Simulation summary

1. amorphous indium gallium zinc oxide with an atomic ratio of In:Ga:Zn = 4:1:1, In atom (bonded to 5 O at 2.10 to 2.21 Å), quenched structure 5, no defects: r2SCAN (remark: such values missed their lab check, which had only other elements; a learned potential made the glass) quadrupole coupling constant C_Q of ¹¹⁵In 166 MHz, η (EFG) 0.49
2. amorphous gallium zinc oxide with an atomic Ga:Zn ratio of 1:1, O atom (bonded to 1 Ga and 3 Zn; 3.48 Å from the defect) at interstitial H (charge -1; as H on metal; nearest metals Zn at 1.7 Å, Zn at 1.7 Å, Zn at 2.8 Å, Zn at 3.1 Å and Ga at 3.2 Å): r2SCAN (remark: such values missed their lab check; a learned potential made the glass; usually not the lowest form at this charge) C_Q(¹⁷O) 2.56 MHz, η (EFG) 0.67
3. amorphous gallium zinc oxide with an atomic Ga:Zn ratio of 5:1, O atom (bonded to 3 Ga; 3.26 Å from the defect) at an O vacancy (charge +2; the missing O was bonded to 2 Ga and 1 Zn; nearest metals Ga at 1.8 Å, Zn at 2.4 Å, Ga at 2.5 Å, Ga at 3.2 Å and Ga at 3.5 Å): LAK on r²SCAN geometries (remark: such values missed their lab check; a learned potential made the glass) C_Q(¹⁷O) 4.91 MHz
4. GaN, S_N-V_Ga associate, charge -1, spin 1/2, about C1 symmetry, nucleus: Ga with 4 N at 1.93 to 1.95 Å, 1.93 Å from the atom with the most spin: DD-PBE0 on HSE06 geometries (remark: the isotropic part lacks core polarization) A_iso(⁶⁹Ga) -99.8 MHz, dipolar hyperfine coupling T(⁶⁹Ga) (A∥ = A_iso + 2T) 1.03 MHz
5. amorphous indium gallium zinc oxide with an atomic ratio of In:Ga:Zn = 2:1:3, O atom (neighbours Zn at 1.93 Å (which has 4 O), Zn at 1.95 Å (4 O), Zn at 2.00 Å (4 O), In at 2.22 Å (5 O)), no defects, quench #5, broadening = 1 eV, energy calibrated to expt. ZnO peak: LAK with a full core hole on r²SCAN geometries (remark: not checked against measurements; a learned potential made the glass) O K-edge XAS peak cross-section (1st of 3 peaks) 0.86 Mb, absolute height of the 2nd of 3 peaks in the oxygen K-edge absorption spectrum 0.88 Mb, absolute height of the 3rd of 3 oxygen K-edge absorption peaks 0.65 Mb
6. antipolar orthorhombic (Pbca) ZrO2 with In on 6.25% of the cation sites and compensating vacancies on 1.56% of the O sites, clamped to the polar phase's (111) plane at -2% biaxial strain, in its own lowest orientation, one quasi-random Zr30In2O63 cell: PBEsol (remark: not checked against measurements) energy referenced to the polar Pca21 film -12.2 meV per formula unit
7. reaction AlCpCl* → AlCl* + (Cp)* on Al/Co-terminated CoAl(110): harmonic transition-state theory on rev-vdW-DF2 (remark: this method missed its lab check on barriers; an adsorbate's ring lies on the surface, and has nearly left its metal) log10 of the forward rate coefficient in s⁻¹ at 200 °C 8.7, log10 of the forward rate coefficient in s⁻¹ at 300 °C 9.6, log10 of the forward rate coefficient in s⁻¹ at 400 °C 10.2
8. IrCl(CO)3* → Ir(CO)3* + Cl* on Ir(111) precovered with 21.3 B/nm², supercell area of 1.03 nm²: RPBE//rev-vdW-DF2 (remark: the surface itself rearranges; the layer rearranges into a higher form than its reference, and a lower one may exist; the search may have missed a lower arrangement of the layer; no saddle, as the path falls straight to the products; the top lies below the separated reactants or products) apparent barrier along the proposed path, referenced to the gas-phase reactant -0.82 eV
9. orthorhombic Lu2Ni2Al (No. 71): r2SCAN (remark: not checked against measurements) Lu s-state weight in the summed PDOS at EF 3 %, Lu p contribution to the projected density of states at the Fermi level 2 %, PDOS_Lu-d(EF)/ΣPDOS(EF) 37 %, Ni s-state weight in the summed PDOS at EF 2 %, Ni p contribution to the projected density of states at the Fermi level 3 %, PDOS_Ni-d(EF)/ΣPDOS(EF) 31 %
10. the reaction Cu(P(CH3)3)(acac)* → Cu(P(CH3)3)* + acac* on Al-terminated θ-CuAl2(001) precovered with 1.6 acac per nm², 1.83 nm² cell, acac: acetylacetonate: harmonic transition-state theory on rev-vdW-DF2 (remark: this method missed its lab check on clean surfaces' barriers; the surface itself rearranges; an adsorbed state may be short-lived; it may split as it lands; the layer rearranges into a higher form than its reference, and a lower one may exist; only an estimate, as no saddle converged; may be too fast, as any rise to the separated fragments isn't counted) log10 of the forward rate coefficient in s⁻¹ at 200 °C 10.2, log10 of the forward rate coefficient in s⁻¹ at 300 °C 10.6, log10 of the forward rate coefficient in s⁻¹ at 400 °C 10.9
11. interfacial Al at coincident Ru(0001)/TaN(0001) (WC type, N-terminated), most compressed Ru site, solute density 1/1.01 nm⁻², coincidence cell 16:13, twist 13.9°, ε(TaN) = 2.2%, 2.2%: r2SCAN (remark: not checked against measurements; an idealized interface, with no sites tried inside the TaN) solute segregation energy, referenced to a substitutional site in bulk Ru (negative values favour segregation) -0.83 eV
12. amorphous In-Ga-Zn oxide (In:Ga:Zn = 1:1:2), H atom (neighbours Zn at 1.66 Å (which has 3 O), Zn at 1.78 Å (3 O); nearest O at 2.54 and 2.60 Å) at an O vacancy holding one H (charge -1; as H on metal; the missing O was bonded to 2 Ga and 1 Zn; nearest metals Ga at 1.5 Å, Ga at 1.7 Å, Zn at 2.1 Å, Zn at 3.2 Å and Zn at 3.4 Å): HSE06 on r²SCAN geometries (remark: such values missed their lab check, which had only other elements; a learned potential made the glass; metals trap two of the electrons, and in HSE06 such forms are almost never as stable as charge +1; the sign means little, as η is near 1) ²H quadrupolar coupling constant (C_Q) 0.039 MHz, η (EFG) 0.92